## monoclinic hafnium dioxide (space group P2₁/c, no. 14), Sc_Hf-Zr_Hf pair
PBE0 results
binding energy (positive if they attract) (Sc_Hf(0) + Zr_Hf(0) → Sc_Hf–Zr_Hf(0)): 0.00 eV
binding energy (positive if they attract) (Sc_Hf(-1) + Zr_Hf(0) → Sc_Hf–Zr_Hf(-1)): 0.02 eV

## 4H-carborundum (space group P6₃mc, no. 186), Mg_Si-Si_C pair
r²SCAN results
binding energy (positive if they attract) (Mg_Si(0) + Si_C(0) → Mg_Si–Si_C(0)): 1.41 eV
binding energy (positive if they attract) (Mg_Si(-1) + Si_C(0) → Mg_Si–Si_C(-1)): 0.72 eV
binding energy (positive if they attract) (Mg_Si(-2) + Si_C(0) → Mg_Si–Si_C(-2)): -0.43 eV